DFT results

A Ga atom (bonded to 5 O; 3.44 Å from the defect) at an O vacancy holding one H (charge -1; as H on metal; the missing O was bonded to 1 In, 1 Ga and 2 Zn; nearest metals Zn at 1.9 Å, Zn at 2.0 Å, Ga at 2.0 Å, In at 2.2 Å and Zn at 2.8 Å) in amorphous In-Ga-Zn oxide (In:Ga:Zn = 1:3:6) was studied in r2SCAN meta-GGA (remark: such values missed their lab check; a learned potential made the glass; it may ionize in a larger cell; metals trap two of the electrons, and in HSE06 such forms are almost never as stable as charge +1), where its nuclear quadrupole coupling constant C_Q of ⁷¹Ga equals -14.4 MHz and its EFG asymmetry parameter η equals 0.71. An O atom (bonded to 2 Ga and 2 Zn at 1.92 to 2.14 Å) (the higher in coupling of 2 such) in amorphous GaZnO_x (Ga/Zn = 1/1) (sample 4, generated by quenching, no defect introduced) was studied in r2SCAN with semicore states (remark: such values missed their lab check; a learned potential made the glass), where its NQCC C_Q for ¹⁷O equals 3.16 MHz. Within r2SCAN-D4//ωB97X-D3(BJ), the gas-phase ligand exchange SiCl(CH3)3 + SiCl(CH3)3 → SiCl2(CH3)2 + Si(CH3)4 (remark: not checked against measurements) is found to have an enthalpy change from reactants to products at 298 K of 14.0 kJ mol⁻¹. Within detailed balance with unit sticking on rev-vdW-DF2, CH3N(CH3)CH2CHCH2 on the Al/Cu-terminated (101) facet of the θ phase of CuAl2 (remark: this method missed its lab check on binding energies) is found to have a log₁₀ of the desorption rate coefficient in s⁻¹ at 200 °C of 3.9, a log₁₀ of the desorption rate coefficient in s⁻¹ at 300 °C of 6.5 and a log₁₀ of the desorption rate coefficient in s⁻¹ at 400 °C of 8.3. the reaction Ni(cyclo[C(CHCH3)CHCHCHCH])(EtCp)* → Ni(EtCp)* + cyclo[C(CHCH3)CHCHCHCH]* on Al-terminated NiAl(100) was studied in harmonic transition-state theory on rev-vdW-DF2 (remark: this method missed its lab check on barriers), where its log₁₀(k_−1/s⁻¹), reverse step, per site with θ = 1 for each reacting adsorbate, T = 300 °C equals -0.3. An ordered monolayer of the sulfonic acid C4H10O3S (R-SO3H → RSO3* + H*, R = butyl, H* on a surface anion) on clean AlN(10-10) was studied in rev-vdW-DF2 (remark: not checked against measurements; a small difference, which magnifies errors), where its reaction energy per additional molecule as coverage goes from 2.59 to 3.24 nm⁻² (negative if favourable) equals -5.5 eV and its reaction energy per additional molecule as coverage goes from 3.24 to 4.32 nm⁻² (negative if favourable) equals -2.6 eV. Within rev-vdW-DF2//r2SCAN+rVV10, the reaction O-H* + Cu(hfac)2 → O-Cu(hfac)* + Hhfac (first ligand exchange) on α-cristobalite SiO2(101) with 4.9 Q3 silanols (single Si-OH) per nm² (surface cell area 1.63 nm²) (remark: r2SCAN+rVV10 missed its lab check on barriers; the saddle may be that of another motion) is found to have an energetic span of the reaction path, desorption included (largest rise from any state to a later one) of 1.42 eV. Within r2SCAN+rVV10//rev-vdW-DF2, the decomposition of surface-bound MoO2Cl2 to surface-bound MoO2Cl and Cl on Mo(110) with 7.1 coadsorbed CO per nm² (1.12 nm² surface supercell) (remark: the same calculation in rev-vdW-DF2 missed its lab check on clean surfaces' barriers) is found to have an apparent activation energy relative to the gas-phase reactant of -4.16 eV and a transition-state destabilization relative to the clean surface, both energies referenced to the gas (positive = less stable) of 0.89 eV. Within r2SCAN+rVV10, an MFM capacitor of tetragonal (P4mm) KNbO3 (001) with its Ni-terminated NiAl(001) top and bottom electrodes shorted (16 cation planes thick, ending in NbO2 below and KO above, CsCl-type NiAl strained to fit the film, abrupt single-domain model, polarized toward the top interface, reached by spontaneous reversal from the opposite polarity, planes counted from the interface that the polarization points away from) (remark: not checked against measurements) is found to have a Fermi-level density of states of cation layer 7 of 0.00061 per eV per cation, a Fermi-level density of states of cation layer 8 of 1.4e-05 per eV per cation, a Fermi-level density of states of cation layer 9 of 0.0010 per eV per cation, a Fermi-level density of states of cation layer 10 of 2.8e-05 per eV per cation, a Fermi-level density of states of cation layer 11 of 0.0024 per eV per cation and a Fermi-level density of states of cation layer 12 of 8.3e-05 per eV per cation. A surface Ir atom (bonded to 9 Ir, and to Cl of the adsorbate; 1.2 Å below the adsorbate-free surface's top heavy atom; one of 2 alike) beside reacted GaCl3 (split into Cl2Ga (on Ir) and Cl (on Ir)) on Ir(111) with one fcc-bound O atom per four top-layer Ir atoms (2×2 periodicity) (0.98 nm⁻² coverage) was studied in r2SCAN ΔSCF on r2SCAN+rVV10 geometries (remark: its lab check passed, but had no case like this; other products may be lower), where its Ir 4f7/2 BE (vs. EF, one-point calibration to experiment) equals 60.44 eV, its EB(Ir 4f7/2) − EB(substrate Ir 4f7/2) equals -0.37 eV, its Ir 4f7/2 core-level shift excluding final-state screening, relative to the same line of the substrate equals -0.43 eV and its final-state term of ΔEB(Ir 4f7/2) relative to the substrate peak equals 0.06 eV. Within TASK, P on Ge's site near the interface of GeO2 on Ge(001) (3.6 Å into the Ge from interface 1) (remark: one site in one model; shallow levels aren't counted) is found to have a stable charge state q for EF = EV (Ge) of 1 e and a q(EF = EC), Ge of -1 e. Within DD-PBE0 on HSE06 geometries, the iron–scandium complex (FeGa–ScGa) in wurtzite GaN in P63mc (charge +1, spin 2, about C1 symmetry, nucleus: Ga with 4 N at 1.92 to 1.97 Å, 3.24 Å from the atom with the most spin) is found to have a ⁶⁹Ga quadrupolar coupling constant CQ of 14.8 MHz and a ∫(ρ↑ − ρ↓) dV over the atom's Voronoi cell of 0.015 electrons. Within r2SCAN on HSE06 geometries, the fluorine–nitrogen complex (FO–NO) in rock-salt MgO (charge +1, spin 1/2, about C2 symmetry, nucleus: N with 6 Mg at 2.10 to 2.17 Å, part of the defect and with the most spin) (remark: in a test radical the isotropic part was over 25% off the all-electron value) is found to have an isotropic part of the nitrogen-14 hyperfine tensor of 33.5 MHz and a ¹⁴N anisotropic hyperfine constant b (A∥ = a + 2b) of 35.3 MHz. lanthanum- and fluorine-doped tetragonal Hf0.5Zr0.5O2 (space group P42/nmc) with La on 12.5% of the cation sites and F on 6.25% of the anion sites (zero pressure, one Hf14Zr14La4O60F4 SQS) was studied in r2SCAN meta-GGA (remark: not checked against measurements; the tetragonal cell is distorted, and is tetragonal only on average), where its average high-frequency dielectric constant ε∞ equals 4.67. Within one-shot HSE06 on r2SCAN+rVV10 orbitals and geometries, a free-standing (111) slab of polar orthorhombic (Pca21) ZrO2 with 10 cation layers (c as polar axis, positive polar surface functionalized with OH⁻ and negative one with H⁺, areal density 1 per 46 Å² each) (remark: not checked against measurements; the bare film is only metastable) is found to have a ΔE per surface charge pair added by H2O uptake, vs. the bare slab (negative if favorable) of -2.607 eV. Within RPBE + harmonic transition-state theory on rescaled rev-vdW-DF2 geometries and vibrations, outward diffusive transport of boron at the stepped (10-15)-oriented Ru surface (from the preferred subsurface site in the top 2.15 Å to the preferred adsorption site, at 1.0 B atoms per nm²) (remark: not checked against measurements; the highest saddle may be that of a move along the surface; the saddle leads to a state with a displaced host atom) is found to have a log₁₀ rate constant (s⁻¹) at 200 °C of 5.4, a log₁₀ rate constant (s⁻¹) at 300 °C of 6.7 and a log₁₀ rate constant (s⁻¹) at 400 °C of 7.7.